Within DFT-LDA, NaTh3 (Pm-3m, no. 221) (remark: doubtful: it includes the strain energy of another functional's geometry) is found to have an energy of mixing from Th and Na in the Fm-3m structure of 407.0 meV/atom.

PbSn2SSe2(10-10) surface (P-3m1, no. 164) (d_slab = 3.6 Å) was studied in HSE, where its calculated smallest direct gap equals 0.727 eV.

The point defect Hf_La in LiLaSnP2 (Pmmm, no. 47) (Hf doping level: 25%) was studied in GGA-PBEsol, where its density of states within about 0.4 eV of the Fermi level equals 0.351 states/eV per atom.

Within WC, a neutral Zr vacancy in HfZrO4 (P-4m2) (24-atom cell, from the pure elements) (remark: doubtful: it includes the strain energy of another functional's geometry) is found to have a formation energy of 16.68 eV.